Simulation summary

r2SCAN predicts that alpha-MnS has a magnetic moment per atom of 0.0 Bohr magnetons per atom.